Simulation summary

According to r²SCAN on HSE06 geometries, the Ga(i)–B(Ga) center in wurtzite GaN (charge 0, spin 1/2, about Cs symmetry, nucleus: N with 1 B at 1.32 Å and 2 Ga at 1.88 Å, with the most spin) (remark: the sign means little, as η is near 1) has a quadrupole coupling eQVzz/h of ¹⁴N of -3.03 MHz.
According to r²SCAN on HSE06 geometries, the Va(Al)–Mg(Al) center in 2H-AlN (charge 0, spin 1, about Cs symmetry, nucleus: N with 3 Al at 1.89 to 1.90 Å, with the most spin) (remark: the ground state is unsure; may be spin-contaminated) has a quadrupole coupling eQVzz/h of ¹⁴N of 5.60 MHz and a net spin on the atom (in its Voronoi cell) of 0.832 electrons.
According to DD-PBE0 on HSE06 geometries, the Be(B)–Be(B) center in h-BN (space group P6_3/mmc, No. 194) (at the measured lattice, charge -1, spin 1/2, about C2 symmetry, nucleus: N with 3 B at 1.43 to 1.47 Å, 2.44 Å from the atom with the most spin, mean of 2 alike) (remark: the sign means little, as η is near 1) has a quadrupole coupling eQVzz/h of ¹⁴N of -0.41 MHz.